First-principles data

Y3Sc2InN6 (space group C2/m)
functional: PET-OMat-S (machine-learned potential)
formation energy: -1.5 eV atom⁻¹

(11-20)-oriented trigonal Sr₂TeBr₂ surface (space group P-3m1), 9.5-Å-thick slab
functional: WC
electron affinity (EA): 2.3 eV

monoclinic BaH₂O₇Cl₂ (space group C2/c), Cl-site Br, substituted fraction x = 1/4
functional: hybrid DFT (HSE06)
lattice parameter a: 12.78 Å
lattice parameter b: 8.029 Å
c: 8.979 Å
average distance from the dopant site to its 3 nearest neighbors: 1.645 Å
volume change per atom: 1.370 %

tetragonal MnFe₂B (space group I-4)
functional: DFT-PBEsol
formation energy: -0.3 eV atom⁻¹

(11-20)-oriented trigonal BaTlAs surface (space group P3m1), 11.5-Å-thick slab
functional: optB88-vdW
remark: doubtful: it includes the strain energy of another functional's geometry
E_surf: 0.6 J/m2

tetragonal Pd₅AuIn₂ (space group I4/mmm), neutral vacant Au site, 32 atoms per supercell, pure elements as reference
functional: hybrid DFT (HSE06)
remark: doubtful: it includes the strain energy of another functional's geometry
E_f: 1.3 eV

cubic BaCaZnIn (space group F-43m), neutral H interstitial, 32-atom simulation cell
functional: DFT-PBEsol
DOS near E_F (about ±0.4 eV): 0.681 states/eV per atom

monoclinic MgCoF₅ (space group C2/c)
functional: hybrid DFT (HSE06)
remark: not the ground state
theoretical max. energy gap near E_F: 3.794 eV
theoretical energy separation between the highest filled and lowest empty states: 3.794 eV
highest spin magnetic moment among all atomic sites: 3.324 μ_B